Simulation summary

[RPBE+D3] Bi3AsSb4Se6Te6 (Pm) (remark: doubtful: it includes the strain energy of another functional's geometry): enthalpy of mixing ΔH_mix from the Cm end members Bi2Sb2Se3Te3 and As2Sb2Se3Te3 = 9.203 meV per atom
[RPBE+D3] monoclinic BiAsSb2Se3Te3 (Pm) (remark: doubtful: it includes the strain energy of another functional's geometry): enthalpy of mixing ΔH_mix from the Cm end members Bi2Sb2Se3Te3 and As2Sb2Se3Te3 = 3.412 meV per atom